Simulation summary

Calculations on the (001) surface of BiRh2Te3 in P21 with the study of adsorption in BEEF-vdW (on RPBE's structures) yield a BEEF-vdW error estimate for E_ads(C) of 0.21 eV, a Bayesian error estimate for the CH3 adsorption energy (BEEF-vdW) of 0.18 eV and a BEEF-vdW ensemble uncertainty in the adsorption energy difference between C and CH3 of 0.26 eV. Calculations on tantalum oxide triiodide (TaOI3) in P2_1/m, monoclinic with r2SCAN+rVV10 yield a G of 13 GPa and a Young's modulus E of 34 GPa. Calculations on CeThO4 in I4_1/amd, tetragonal with HSE06 yield a net spin moment of 0.00 μB per atom. With HSE06, we obtain for Ho2V2O7 pyrochlore (remark: 4f moments left out) a max. atomic moment of 0.82 μ_B, a μ_0M_s of 0.19 T and an E(lowest non-FM order) − E(FM) of 5 meV per magnetic atom. Calculations on H_i in V3CrC4 in Pm-3m, cubic with r²SCAN (remark: in a cell of 16 atoms) yield a binding energy of a single interstitial H atom of -1.58 eV and a relaxation volume of one H interstitial of 3.5 Å3. Calculations on the (100) surface plane of niobium(IV) oxide (NbO2) in Pna2_1, orthorhombic with r²SCAN (remark: may be polar) yield a surface energy of 1.31 J m-2. Calculations on ordered Cs0.75Li0.25Si in Pnma, orthorhombic with r²SCAN yield a G of 5 GPa and a Young's modulus E of 15 GPa. With r2SCANh, we obtain for Mg16ReAs7N24 in Pm, monoclinic a formation enthalpy of -0.65 eV per atom. With r²SCAN, we obtain for LaB6H in P4/mmm a calculated density of 4.56 g/cm³, an E_coh of 5.78 eV per atom and a density of states at the Fermi energy of 0.071 per eV per atom. Calculations on V_O^× in ZnMnTeO6 in P312, trigonal with r²SCAN yield a total magnetic moment difference (cell with one vacancy minus perfect cell) of 0.00 μ_B. With HSE06, we obtain for Ba4Sr3O2(O2)5 in C2/m, monoclinic a calculated smallest valence-to-conduction band separation at the same k-point of 3.42 eV, a calculated E_g^SOC of 3.41 eV, a calculated density of 5.18 g/cm³ and a ΔE vs. competing phases of 89 meV atom⁻¹. With r2SCAN+rVV10, we obtain for a neutral Hg vacancy in HgBrCl in Pnma (Hg-rich) a formation enthalpy of 2.39 eV. Calculations on Pb2Sc14N10S3 in P-6m2, hexagonal with r²SCAN yield a G of 97 GPa and a Young's modulus E of 235 GPa. With r²SCAN, we obtain for YAl3 in P63/mmc a formation enthalpy of -0.40 eV per atom. With r²SCAN, we obtain for the (102) surface plane of Li2ThTe3 in Fddd, orthorhombic a surface energy of 0.36 J m-2. With r²SCAN, we obtain for Ti3AlSnB3 in P-6m2, hexagonal a net spin moment of 0.00 μB per atom. Calculations on CdBeS2 in Pna21 (carriers: holes) with HSE06 yield a smallest principal hole effective mass (HSE06) of 0.65 m0, a largest eigenvalue of the HSE06 hole effective mass tensor of 1.68 m0, an assured hole density-of-states effective mass (HSE06) of 1.06 m0, a HSE06 hole complexity factor of 1.1, an assured hole Fermi surface complexity factor (HSE06) of 1.1 and a smallest HSE06 direct gap between the top two valence bands near the band edge of 0.03 eV. With r2SCAN+rVV10, we obtain for CuMgZn8S9I in Pmc2_1, orthorhombic a formation enthalpy of -0.93 eV per atom. Calculations on KMg4As3 in P4/mmm, tetragonal with r²SCAN yield a calculated density of 2.94 g/cm³, a ΔE vs. competing phases of 25 meV atom⁻¹ and an E_coh of 2.83 eV per atom. With r²SCAN, we obtain for the (101) surface plane of Zr2Sn in Pnma, orthorhombic a work function φ of 3.87 eV. Calculations on RbTlIn2Te4 in P4/mcc, tetragonal with r2SCAN+rVV10 yield a V/N of 34.3 A^3/atom. With r²SCAN, we obtain for Sr15B4N14 in P4, tetragonal a bulk modulus B of 59 GPa. With r2SCAN+rVV10, we obtain for the (010) surface plane of MgZnSi2N4 in Pc, monoclinic an ionization potential (IP) of 5.01 eV. With r²SCAN, we obtain for Hf2Ru5Ga2 in P-3m1, trigonal a bulk modulus B of 216 GPa. Calculations on YNi4In in Cmmm, orthorhombic with r²SCAN yield a net spin moment of 0.00 μB per atom. With r2SCAN+rVV10, we obtain for KGaSe2 in C2/c, monoclinic a formation enthalpy of -1.13 eV per atom. Calculations on Pa3AsN4 in R-3m, rhombohedral with r²SCAN yield a G of 86 GPa and a Young's modulus E of 220 GPa. With r²SCAN, we obtain for Y3Ir2Ge6 in Immm a net spin moment of 0.00 μB per atom. Calculations on CsPd2AlGe in P4/nmm with r2SCAN+rVV10 yield a formation enthalpy of -0.54 eV per atom. With r²SCAN, we obtain for TiTa5C2N in Cm a formation enthalpy of -0.85 eV per atom. Calculations on the (10-12) surface of Fe8Ga in P-3m1 with r²SCAN yield a work function φ of 3.80 eV. With r²SCAN, we obtain for ordered Zr1.5Ti3.5Si3 in P-62m, hexagonal an average energy of a set of vacancies of 2.69 eV.